Formula; Symmetry; Functional; Volume [Å³/atom]
MnTa3B4; Pmm2; r²SCAN; 10.7
Ca2ZnSn; Fm-3m; r²SCAN; 26.6